| crystal | system | functional | remark | harmonic O-H stretching frequency [cm^-1] | d_O-H [Å] | Bader charge of H [e] |
|---|---|---|---|---|---|---|
| H_i in amorphous InGaZnO₄ | q = -1, hydroxyl with O–Ga = 1.97 Å and O–In = 2.15 Å, next O at 1.82 Å from H | DFT (r2SCAN) | a learned potential made the glass; this method's wavenumbers just missed their lab check | 3488 | 0.975 | 0.58 |